{"compound": "Li3AsO4", "space_group": "I4/mmm", "system": "on the lattice of Li3TaO4", "method": "DFT-r2SCAN", "computed band gap [eV]": 1.91}
{"compound": "B2 ZnY", "method": "revPBE", "computed band gap [eV]": 0.00, "lab value": "band gap = 0 eV (a metal, no gap)"}
{"compound": "Bi5Sb3", "space_group": "R3m", "system": "+1.6% uniaxial strain along [11-20]", "method": "DFT-r2SCAN", "computed band gap [eV]": 0.00}
{"compound": "tetragonal Pb4 Se5 Sn1", "space_group": "No. 139", "system": "+1% biaxial strain in the (001) plane", "method": "DFT-PBE", "computed band gap [eV]": 0.20}
{"compound": "rhombohedral Al2 Ba1 O6 Sn1", "space_group": "No. 155", "system": "at 3 GPa", "method": "DFT-PBE", "computed band gap [eV]": 0.30}
{"compound": "tetragonal Hf1 Nb1 O8 Zr2", "space_group": "No. 121", "method": "DFT-PBEsol", "computed band gap [eV]": 0.00}
{"compound": "orthorhombic ordered Hf0.5Ti1.5N", "space_group": "No. 31", "system": "-1.2% biaxial strain in the (001) plane", "method": "DFT-r2SCAN", "computed band gap [eV]": 0.00}
{"compound": "hexagonal tin carbide", "space_group": "No. 186", "method": "HSE06@PBE", "computed band gap [eV]": 1.77}
{"compound": "monoclinic Mo1 O5 W1", "space_group": "No. 12", "system": "C2/m order with 86% unlike pairs", "method": "DFT-HSE06", "computed band gap [eV]": 0.00}
{"compound": "tetragonal ordered Hf0.5Zr0.5O2", "space_group": "No. 115", "method": "GW (G0W0@PBE)", "computed band gap [eV]": 5.92}
{"compound": "hexagonal Al1 B1 P2", "space_group": "No. 187", "method": "PBE+rVV10L", "computed band gap [eV]": 0.25}
{"compound": "orthorhombic B1 Nb1 O4", "space_group": "No. 65", "method": "B3LYP", "computed band gap [eV]": 2.37}
{"compound": "trigonal ordered In0.5Al0.5P", "space_group": "No. 156", "system": "on the lattice of GaAlP2", "method": "revPBE+D3", "computed band gap [eV]": 1.45, "lab value": "In0.5Al0.5P (alloy, F-43m): smallest direct gap = 2.61 eV (film, 6e+17 carriers per cm³, p-type cladding layer in laser structure, photoreflectance)"}
{"compound": "PAsO4", "space_group": "Pnma", "system": "-0.8% biaxial strain in the (001) plane", "method": "HSE06@PBE", "computed band gap [eV]": 6.36}
{"compound": "Sc2Ge2Te5", "space_group": "P-3m1", "system": "+1.2% uniaxial strain along [11-20]", "method": "rev-vdW-DF2", "computed band gap [eV]": 0.64}
{"compound": "3C-SiC", "space_group": "F-43m", "system": "at 10 GPa", "method": "GW (G0W0@PBE)", "computed band gap [eV]": 2.21, "lab value": "SiC (3C, F-43m) at ambient pressure: band gap = 2.2 eV (bulk)"}